Calculated properties

| crystal | symmetry | theory | result |
|---|---|---|---|
| Y5Sc3As7P | R3m | r2SCAN | density 5.128 g/cm³; mean distance to the nearest neighbour 2.806 Å; lattice constant a 8.043 Å; lattice constant c 19.68 Å; mean distance from As to its 6 nearest neighbours 2.847 Å; mean distance from P to its 6 nearest neighbours 2.818 Å |
| La₆BiSbO₆ | Cm, #8 | r2SCAN | density 6.697 g/cm³; mean distance to the nearest neighbour 2.500 Å; lattice constant a 13.90 Å; lattice constant b 4.143 Å; lattice constant c 12.38 Å; β of the conventional cell 118.7 ° |
| ordered SnZnTe₁.₂₅Se₀.₇₅ | Cmm2, #35 | rev-vdW-DF2 | density 5.644 g/cm³; mean distance to the nearest neighbour 2.739 Å; lattice constant a 8.676 Å; lattice constant b 8.783 Å; lattice constant c 12.44 Å; mean distance from Se to its 4 nearest neighbours 2.839 Å |
| ordered Ag₈Si₀.₅Ge₀.₅ | C2/m, #12 | r2SCAN | density 9.835 g/cm³; mean distance to the nearest neighbour 2.857 Å; lattice constant a 9.579 Å; lattice constant b 8.631 Å; lattice constant c 8.281 Å; β of the conventional cell 115.7 ° |
| V₃BC | Cmcm, #63 | r2SCAN | density 5.805 g/cm³; mean distance to the nearest neighbour 2.019 Å; lattice constant a 2.946 Å; lattice constant b 9.368 Å; lattice constant c 7.284 Å; mean distance from C to its 6 nearest neighbours 2.003 Å |
| Al3GaTe10 | P1 | HSE06+D3 | density 5.144 g/cm³; mean distance to the nearest neighbour 2.652 Å; lattice constant a 7.233 Å; lattice constant b 8.326 Å; lattice constant c 8.293 Å; mean distance from Al to its 4 nearest neighbours 2.644 Å |
| Ca₄Pd₃AuAl₄Ge₄ | R3m, #160 | r2SCAN | density 5.304 g/cm³; mean distance to the nearest neighbour 2.674 Å; lattice constant a 8.572 Å; lattice constant c 15.87 Å; mean distance from Pd to its 6 nearest neighbours 2.581 Å; mean distance from Au to its 6 nearest neighbours 2.675 Å |
| Ir₄P₃N₅ | P1, #1 | HSE06 | density 11.54 g/cm³; mean distance to the nearest neighbour 1.778 Å; lattice constant a 5.132 Å; lattice constant b 5.246 Å; lattice constant c 5.259 Å; mean distance from N to its nearest neighbour 1.577 Å |
| Y2Zn8InGa | Immm | r2SCAN | density 6.960 g/cm³; mean distance to the nearest neighbour 2.648 Å; lattice constant a 5.157 Å; lattice constant b 8.425 Å; lattice constant c 9.724 Å; mean distance from Ga to its 8 nearest neighbours 2.723 Å |
| Sr₂B₄SnPbS₁₂ | P-1, #2 | PBEsol | density 3.406 g/cm³; mean distance to the nearest neighbour 1.996 Å; lattice constant a 6.067 Å; lattice constant b 7.856 Å; lattice constant c 10.63 Å; mean distance from Pb to its 6 nearest neighbours 2.722 Å |
| Rh₃S₈ | R-3, #148 | r2SCAN | density 5.112 g/cm³; mean distance to the nearest neighbour 2.174 Å; mean distance from Rh to its 6 nearest neighbours 2.391 Å |
| Na₄In₃RhSe₈ | R-3m, #166 | HSE06 | density 5.243 g/cm³; mean distance to the nearest neighbour 2.726 Å; lattice constant a 7.864 Å; lattice constant c 20.78 Å; mean distance from Rh to its 6 nearest neighbours 2.547 Å; mean distance from In to its 6 nearest neighbours 2.752 Å |
| W₂O₃ | R-3c, #167 | r2SCAN | density 12.94 g/cm³; mean distance to the nearest neighbour 2.077 Å; lattice constant a 4.616 Å; lattice constant c 17.35 Å; mean distance from W to its 6 nearest neighbours 2.109 Å |
| Hf₂Ti₄PdSb | Pm, #6 | r2SCAN | density 8.906 g/cm³; mean distance to the nearest neighbour 2.634 Å; lattice constant a 5.241 Å; lattice constant b 5.222 Å; lattice constant c 5.290 Å; β of the conventional cell 90.15 ° |
| In3Sn3GaBi | Pmm2 | PBEsol | density 7.925 g/cm³; mean distance to the nearest neighbour 3.132 Å; lattice constant a 4.085 Å; lattice constant b 5.104 Å; lattice constant c 9.839 Å; mean distance from In to its 12 nearest neighbours 3.345 Å |
| Cs₂CaZn₂Se₂S₂ | C2/m, #12 | HSE06 | density 4.245 g/cm³; mean distance to the nearest neighbour 2.736 Å; lattice constant a 15.72 Å; lattice constant b 4.151 Å; lattice constant c 8.345 Å; β of the conventional cell 108.9 ° |